DFT results

ωB97X-D3(BJ) predicts that gaseous SnMe3(CF3) (name: trimethyl(trifluoromethyl)tin) has a shortest center-to-ligand Sn-C distance of 2.124 Å, a longest center-to-ligand Sn–C distance of 2.199 Å, a min ∠C-Sn-C of 105 degrees and a widest angle at tin between two Sn–C bonds of 113 degrees.

ωB97X-D3(BJ) predicts that gaseous SnMe3(acac)⁻ (doublet, anion of: (acetylacetonato)trimethyltin) has a shortest center-to-ligand Sn-C distance of 2.151 Å, a longest center-to-ligand Sn–C distance of 2.199 Å, a shortest center-to-ligand Sn-O distance of 2.048 Å, a longest center-to-ligand Sn–O distance of 2.156 Å, a min ∠C-Sn-C of 97 degrees and a widest angle at tin between two Sn–C bonds of 120 degrees.

PBE0-D3(BJ) predicts that gaseous Sn(C5Me5)2 has a closest Sn-C separation between the central atom and its ligands of 2.579 Å, a longest Sn–C coordination distance at the Sn center of 2.800 Å, a q_IAO of the central Sn of 0.70 e and a Bader charge of the central Sn atom of 0.96 e.

ωB97X-D3(BJ) gives gaseous SnMe2(OMe)2⁻ (doublet, anion of: dimethoxodimethyltin) a shortest center-to-ligand Sn-C distance of 2.155 Å, a longest center-to-ligand Sn–C distance of 2.179 Å, a Sn(center)–O(ligand) distance of 2.137 Å, an angle C-Sn-C of 107 degrees, a C-Sn-O bond angle (min.) of 91 degrees and a maximum C–Sn–O valence angle of 95 degrees.